| formula | space group | theory | result |
|---|---|---|---|
| Sc2MnCoO6 | P2_1/c | HSE06 | calculated min. direct gap 3.02 eV |
| ScSr3P3 | Pnma | HSE06 | calculated min. direct gap 2.10 eV; calculated electronic band gap Eg with SOC included 1.95 eV |
| Pu3CdK2O12 | P2/c | HSE06 | calculated min. direct gap 2.66 eV |
| C4H2Cl2N4O2 | C2/c | HSE06 | calculated min. direct gap 3.57 eV; calculated electronic band gap Eg with SOC included 3.50 eV |
| OsOF5 | Pnma | HSE06 | calculated min. direct gap 2.81 eV |
| Ac2CaH8 | Immm | HSE06 | calculated min. direct gap 3.47 eV; calculated electronic band gap Eg with SOC included 2.39 eV; calculated min. direct gap (incl. SOC) 3.47 eV |
| EuTl2P4O12 | I-4 | HSE06 | calculated min. direct gap 2.01 eV |
| Ca2NpN3 | C2/m | HSE06 | calculated min. direct gap 1.90 eV |
| potassium manganate | Pnma | HSE06 | calculated min. direct gap 1.83 eV |
| MgH2Cl2 | C2/m | r2SCAN+rVV10 | calculated min. direct gap 7.04 eV |
| K3SeF7 | P4/mbm | HSE06 | calculated min. direct gap 5.81 eV; calculated electronic band gap Eg with SOC included 5.53 eV |
| C6H8O2 | C2/m | r2SCAN+rVV10 | calculated min. direct gap 5.68 eV |